{"compound": "a-SiO₂ with an OH site density of 4.1 sites/nm²", "system": "reaction [C4H9O3P]H* + RuO4 → [C4H9O3P]ORuO2(OH)* at a full inhibitor layer of butylphosphonic acid (bound by BuPO3H2 + OH* → PC4H10O3* + H2O; 3.4 per nm²), less one molecule per cell,, slab cell with a surface area of 1.45 nm²", "method": "r2SCAN+rVV10", "remark": "one patch of a glass that a learned potential made; the slab has a lower form", "reacting H···O separation at the transition state [Å]": 1.12, "reacting C···O separation at the transition state [Å]": 2.47, "reacting C···H separation at the transition state [Å]": 1.49}